Calculated properties

When silver at an interstitial site in bromellite (BeO) is calculated with DFT (r2SCAN) (remark: the guest may have taken a host atom's site; may be far off, from a poor partition), the Bader charge of the Ag atom (defect charge 0) is 0.09 e and the Bader charge of the Ag atom (defect charge -1) is -0.34 e.